DFT results

We ran r2SCAN on Zn2SnO4 (P4122) with Hf on 6.25% of the Zn sites (1.5×10²¹ cm⁻³) (periodic array of neutral dopants, site beside 6 O, at the undoped r2SCAN lattice, site symmetry 2) (remark: not checked against measurements; another form is close in energy, and other methods may prefer it) and found that its eigenstrain along the c axis is 0.941 %, its lattice strain ε_⊥c for an unconstrained cell is 0.838 %, its dopant lattice expansion coefficient β = (Δa/a)/N is 5.65 Å3 and its calculated lattice-strain component of ΔE_g upon doping is -0.111 eV.